DFT results

| Crystal | Space group | Theory | Result |
|---|---|---|---|
| monoclinic PbFe3(CO3)4 | C2 | r2SCAN+U | hole effective mass at 18 degrees from the crystallographic a direction 17 m₀; hole effective mass at 18 degrees from the direction perpendicular to the ab plane 33 m₀ |
| Rb3KPo2 | P-4m2 | r2SCAN+rVV10 | mh* (ab plane) 18 m₀; hole effective mass along the c axis 9.4 m₀ |